r²SCAN+rVV10 predicts that AgIn5S8 (F-43m, no. 216) has a heat of formation of -0.73 eV atom⁻¹. HSE06 gives Cs4Zn7Sn6Sb10 (R3c, no. 161) a heat of formation of -0.28 eV atom⁻¹. r²SCAN+rVV10 predicts that CrWS4 (P-6m2, no. 187) has a heat of formation of -0.81 eV atom⁻¹. r2SCAN gives CsRh5S8 (C2/m, no. 12) (non-spin-polarized) a heat of formation of -0.68 eV atom⁻¹. r2SCAN gives MnPd9 (P4/m) a heat of formation of -0.16 eV atom⁻¹. HSE06 predicts that MoO3 (P21/c, no. 14) has a heat of formation of -1.80 eV atom⁻¹. Measurements on MoO3 (phase not stated) find a formation enthalpy of -745.6 kJ/mol, or -1.9319 eV/atom (298 K, nonstoichiometric compound). r2SCAN gives V3GeC (Cmcm, no. 63) a heat of formation of -0.54 eV atom⁻¹. r²SCAN+D4 predicts that Hf4AsN4Br2 (P63/mmc, no. 194) has a heat of formation of -1.77 eV atom⁻¹.